C2H4 on Ge(100)-(2×1) bearing an OH–H pair on every dimer in the same-side (non-alternating) arrangement along the row, molecular adsorbate, areal density 0.78 nm⁻²; r2SCAN+rVV10 (remark: at best metastable, as a reacted form is lower in r2SCAN+rVV10); shortest nonbonded distance from adsorbate C to surface H: 2.26 Å; largest change in C-C bond length on adsorption: 0.004 Å; largest change in C-H bond length on adsorption: 0.002 Å